Crystal  Symmetry  Theory  Remark  net magnetization [μB per atom]
Bi7ReSb24Se48  Cm  r2SCAN+rVV10  the magnetic order is undecided  0.03